First-principles data

crystal, case, theory, distance between the Al and F atoms that become bonded in the reaction [Å], Mayer bond order for the aluminum–fluorine bond established in the course of the reaction
exit-channel complex of the gas-phase Pt(CH₃)F₅ + Al(CH₃)₃ → Pt(CH₃)₂F₄ + Al(CH₃)₂F ligand exchange, triplet multiplicity, ωB97X-D3(BJ), 1.66, 1.10
intermediate in the gas-phase formation of RuOClF₃ and Al(CH₃)₂F from RuOF₄ and Al(CH₃)₂Cl via ligand exchange, "singlet, with both the reactant and the product bonds", ωB97X-D3(BJ), 1.76, 0.66